1. GeBi2Sb2Te7 (space group P3m1): rVV10 (remark: doubtful: the gap is so narrow that the bands may be inverted) electron effective mass 0.11 m0